Calculated properties

At the PBEsol level, MgB2GeN4 in I-42m, #121 (at 16 GPa) shows a static dielectric constant ε_0 of 10.1.
According to r2SCAN+D3(BJ)-ATM, the copper indium aluminum sulfide Cu2InAlS4 in I-42m, #121 (remark: doubtful) has a static dielectric constant ε_0 of 9.4.
At the r2SCAN level, Rb2HOBr in P21/m, #11 (+0.5% uniaxial strain along [001]) shows a static dielectric constant ε_0 of 5.8.
At the r2SCAN level, the magnesium cadmium zinc oxide Mg2CdZnO4 in P-4m2, #115 shows a static dielectric constant ε_0 of 7.5.
At the PBEsol level, Mg2Zn2S3Se in P3m1, #156 (+2% uniaxial strain along [11-20], other dimensions held) shows a static dielectric constant ε_0 of 8.5.
According to PBEsol+U, the barium palladium oxide BaPdO3 in P63mc, #186 has a static dielectric constant ε_0 of 15.0.
At the PBEsol level, Mg2Zn2S3Te in Amm2, #38 (-3.6% uniaxial strain along [010]) (remark: doubtful) shows a static dielectric constant ε_0 of 8.7.
At the PBEsol level, MgZnSiO4 in Imma shows a static dielectric constant ε_0 of 10.8.
According to PBEsol, NaMgBN2 in I-4m2, #119 has a static dielectric constant ε_0 of 6.0.
At the PBEsol level, K2LiScI2Br4 in I4/m, #87 shows a static dielectric constant ε_0 of 12.0.
According to r2SCAN+D3(BJ), AlP in P42/mnm has a static dielectric constant ε_0 of 9.3. Experiment gives AlP (zincblende, F-43m) a static permittivity of 9.8 (298 K).
According to PBEsol, K2Mg3GeP4 in C222 (remark: doubtful) has a static dielectric constant ε_0 of 14.9.
At the PBEsol level, the indium tungsten oxide In6WO12 in R-3, #148 (-2.4% uniaxial strain along [0001]) shows a static dielectric constant ε_0 of 41.0.
According to r2SCAN+D3(BJ)-ATM, the cesium gallium chloride Cs2GaCl5 in I4mm, #107 has a static dielectric constant ε_0 of 4.9.
According to PBEsol, BeCdGeS3O in P1, #1 has a static dielectric constant ε_0 of 10.0.
At the PBEsol level, SrCaSF2 in P4/mmm, #123 (2 + 2 superlattice) shows a static dielectric constant ε_0 of 20.2.